According to HISS, a (11-20) slab of InSnBr3 (space group R3c) (4.0 Å film) (remark: doubtful: it includes the strain energy of another functional's geometry) has a surface energy of 0.1 J/m2.
At the hybrid DFT (HSE06) level, the (110) surface of TiNb2Ru3 (space group P4/mmm) (8.6 Å film) (remark: doubtful: it includes the strain energy of another functional's geometry) shows a surface energy of 2.4 J/m2.
According to DFT (r2SCAN), Ni substituting for Ga (site 2 of 2) in beta-Ga2Se3 (space group Cc) (1 in 12) has a substitution energy of 1.8 eV.
According to DFT (r2SCAN), a (010) slab of TiCo (space group Pnma) (10.2 Å film) has a work function of 4.5 eV.
At the hybrid DFT (HSE06) level, a Mo substitutional on Ta (site 2 of 2) in Ta3Ti2VC6 (space group P-1) (1 in 6) shows a substitution energy of 1.6 eV.
According to r2SCAN+rVV10, a (11-20) slab of Pt2NiSi4 (space group R-3m) (9.4 Å film) has a surface energy of 1.6 J/m2.
According to DFT (r2SCAN), a neutral Ni-site vacancy (8-fold site) in LaNi3Cu (space group Imma) (30-atom cell, from the pure elements) has a defect formation energy of 0.7 eV.
According to DFT-PBEsol, a neutral vanadium-on-Sb antisite defect in Ti6VSb2 (space group P-62m) (27-atom cell, from the pure elements) has a defect formation energy of 2.6 eV.
According to WC, Mg3La3Cu3As2P4 (space group Cm) (remark: doubtful: it includes the strain energy of another functional's geometry) has an energy of formation of -0.9 eV/atom.
According to hybrid DFT (HSE06), a Fe substitutional on Co in CoCuO3 (space group R-3) (1 in 8) (remark: doubtful: the cells may be in different spin or electronic states, so their differences needn't come from the stated change) has a net spin moment of the cell of 17 μB.
According to hybrid DFT (HSE06), an isolated sheet of Ca2MnI6 (space group P-31m) (2 layers) has a calculated band gap of 4.2 eV.
At the DFT (r2SCAN) level, a neutral Pt-on-Ir antisite defect (4-fold site) in Sr2Ir3PtGa4 (space group P-4m2) (30-atom cell) shows a density of states within about 0.4 eV of the Fermi level of 0.376 states/eV per atom.
According to DFT-PBEsol, NbB4 (space group C2/m) has an elastic Debye temperature of 993.5 K.
According to rev-vdW-DF2, a Te substitutional on Se (site 2 of 4) in 4Hc-TaSe2 (1 in 24) has a density of states within about 0.4 eV of the Fermi level of 0.673 states/eV per atom.
According to PBEsol+DMFT, Mo4AlGeC2 (space group P-6m2) has a largest lasting moment of a d shell in the paramagnet of 0.105 μB and a largest instantaneous moment of a d shell of 1.745 μB.
According to LAK, a (001) slab of Rb4OBr2 (space group I4/mmm) (8.5 Å film) has an electron affinity of 1.3 eV.